Computed values

At the LAK level, Ti on Al's site in a stack of amorphous Al2O3 between TiN(001) electrodes with 5.2 more O per nm² (2.2 Å from the electrode's outer plane at interface 1, at a site bonded to 1 N + 5 O, 8.6×10¹³ per cm²) (remark: one site in one model; not checked against measurements) shows a formation energy at the electrode's Fermi level (against hcp Ti and fcc Al) of -0.75 eV. At the LAK level, Si_Al point defect in a-Al2O3 sandwiched by Mo(110) contacts (4-fold O-coordinated site in a-Al2O3, 3.1 Å from the electrode's outermost plane at interface 1, 8.9×10¹³ cm⁻²) (remark: one site in one model; not checked against measurements) shows a formation energy at the electrode's Fermi level (against Si and fcc Al) of 1.56 eV. At the LAK level, interstitial H in a stack of orthorhombic Hf0.5Zr0.5O2 between W(001) electrodes with 6.0 more O per nm² (interface #2, 0.9 Å from the electrode's outermost atomic layer, 7.5×10¹³/cm²) (remark: one site in one model; not checked against measurements) shows a formation energy at the electrode's Fermi level (against H2 molecules) of -0.18 eV. According to LAK, interstitial O in a stack of monoclinic HfO2(010) sandwiched between W(110) electrodes (interface #1, 1.7 Å from the electrode's outermost atomic layer, 9.4×10¹³/cm²) (remark: one site in one model; not checked against measurements) has a formation energy at the electrode's Fermi level (against O2 molecules) of -4.87 eV. At the LAK level, F_O in the TiN(001)–m-HfO2(010)–TiN(001) capacitor stack with 3.7 surplus O per nm² (2.0 angstrom from the electrode's outer atomic plane at interface no. 1, bonding partners 2 Hf and 1 Ti, 9.4×10¹³ per square centimetre) (remark: one site in one model; not checked against measurements) shows a formation energy at the electrode's Fermi level (against F2 molecules and O2 molecules) of -0.23 eV. At the HSE level, F-for-O substitution in the TiN(001)/a-ZrO2/TiN(001) stack (2.0 angstrom from the electrode's outer atomic plane at interface no. 1, bonding partners 1 Ti and 3 Zr, 8.6×10¹³ per square centimetre) (remark: one site in one model; includes another atom's leaving its site; includes a wider rearrangement of the stack; far spins add noise; not checked against measurements) shows a formation energy at the electrode's Fermi level (against F2 molecules and O2 molecules) of -0.67 eV. At the GGA-PBEsol level, an N vacancy in a stack of amorphous HfO2 sandwiched between TaN(001) electrodes (6-fold Ta-coordinated site in the electrode, 4.5 Å from interface 1, 8.0×10¹³ cm⁻²) (remark: one site in one model; not checked against measurements) shows a formation energy at the electrode's Fermi level (against N2 molecules) of 1.42 eV. At the r²SCAN level, a vacancy on an O site in an Mo(110)/a-SiO2/Mo(110) stack enriched by 1.8 O atoms per square nanometre (2-fold Si-coordinated site in a-SiO2, 8.1 Å from the electrode's outermost plane at interface 1, 8.9×10¹³ cm⁻²) (remark: one site in one model; not checked against measurements) shows a formation energy at the electrode's Fermi level (against O2 molecules) of 5.58 eV, a scavenging energy to move this site's O into the electrode (negative if favourable) (between the electrode's inner atoms) of 4.61 eV and an energy to move this site's O to the nearer interface (negative if favourable) of 1.45 eV. At the GGA-PBEsol level, a TiN(111)/orthorhombic Hf0.5Zr0.5O2/TiN(111) heterostructure with one N atom replaced by O (6-fold Ti-coordinated site in the electrode, 3.5 Å from interface 1, 6.3×10¹³ cm⁻²) (remark: one site in one model; not checked against measurements) shows a formation energy at the electrode's Fermi level (against O2 molecules and N2 molecules) of -1.66 eV. According to HSE, V_O in an Mo(110)/m-HfO2(010)/Mo(110) stack with 5.6 extra O atoms per nm² (in the m-HfO2 dielectric, 9.4 Å from the terminating plane of the electrode at interface 1, first shell of 4 Hf, density per area 9.4×10¹³ cm⁻²) (remark: one site in one model; not checked against measurements) has a formation energy at the electrode's Fermi level (against O2 molecules) of 6.48 eV, a scavenging energy to move this site's O into the electrode (negative if favourable) (between the electrode's inner atoms) of 5.97 eV and an energy to move this site's O to the nearer interface (negative if favourable) of 2.79 eV. According to LAK, C on O's site in a stack of monoclinic HfO2(001) between Ti3AlC(001) electrodes (1.5 Å from the electrode's outer plane at interface 1, at a site bonded to 2 Hf + 1 Ti, 7.5×10¹³ per cm²) (remark: one site in one model; the defect moves or rebonds away from this site; far spins add noise; not checked against measurements) has a formation energy at the electrode's Fermi level (against graphite and O2 molecules) of 4.64 eV. According to HSE, interstitial hydrogen in an a-SiO2 stack contacted on both sides by TiN(001) electrodes, with an O excess of 1.7 nm⁻² (interface #1, 2.0 Å from the electrode's outermost atomic layer, 8.6×10¹³/cm²) (remark: one site in one model; not checked against measurements) has a formation energy at the electrode's Fermi level (against H2 molecules) of -0.25 eV.